Compound	Space group	Case	Functional	Remark	Result
YScN₂	-	slab model of the (110) surface, parent-cubic {100} orientation, thickness of about 10 Å, with replacement of the outermost yttrium by aluminum	HSE06	-	calculated smallest direct gap 1.456 eV
CeZnSbO	P4/nmm, no. 129	(100) surface, slab thickness = 6.1 Å	PBEsol	-	mean distance to the nearest neighbour 2.425 Å; distance between the film's outermost nuclei 4.788 Å; shortest distance between two atoms 2.199 Å
MoSiC₂	P6₃mc, no. 186	(10-10) surface, slab thickness = 5.4 Å	PBEsol	-	surface energy 1.8 J/m2
Si6CGe5	P3m1	Sb substituting for Ge (site 1 of 5), 1 in 15	LDA	doubtful: it includes the strain energy of another functional's geometry	substitution energy 1.0 eV